According to PBEsol, Zr diffusion along the coincidence interface of Mo(001) with TiN(001) (commensurate 8:9 interface supercell, rotated 45°, TiN strained -0.7%/-0.7%) (remark: the same calculation in r2SCAN missed its lab check; an idealized interface) has an E(substitutional Zr) − E(most stable Zr state there) of 0.00 eV and an E(Zr_Mo + V_Mo pair) − E(most stable Zr state there) of 1.01 eV.